{"compound": "tetragonal LaPdSb2", "space_group": "P4/nmm", "method": "r2SCAN", "K0 [GPa]": 68}
{"compound": "tetragonal PaCl4", "space_group": "I41/amd", "method": "r2SCAN", "K0 [GPa]": 36}
{"compound": "monoclinic YHf4TaGa4", "space_group": "Pm", "method": "r2SCAN", "K0 [GPa]": 121}
{"compound": "orthorhombic Th7C5", "space_group": "Immm", "method": "r2SCAN", "K0 [GPa]": 83}
{"compound": "cubic LiBeAs", "space_group": "F-43m", "method": "r²SCAN+rVV10", "K0 [GPa]": 70}
{"compound": "tetragonal LuBi2O4Cl", "space_group": "P4/mmm", "method": "PBE", "K0 [GPa]": 68}
{"compound": "Hf2B2C", "space_group": "R-3m", "method": "PBE", "K0 [GPa]": 239}
{"compound": "Ti3ZnN", "space_group": "Pm-3m", "method": "r2SCAN", "K0 [GPa]": 174}
{"compound": "orthorhombic CaYIr4B4", "space_group": "F222", "method": "r2SCAN", "K0 [GPa]": 199}
{"compound": "rhombohedral ordered Cs1.5Rb0.5O", "space_group": "R-3m", "method": "r²SCAN+rVV10", "K0 [GPa]": 14}
{"compound": "D019 MoRh3", "space_group": "P63/mmc", "method": "PBE", "K0 [GPa]": 273}
{"compound": "cubic TaFeBi", "space_group": "F-43m", "system": "nonmagnetic calculation", "method": "r²SCAN+rVV10", "K0 [GPa]": 173}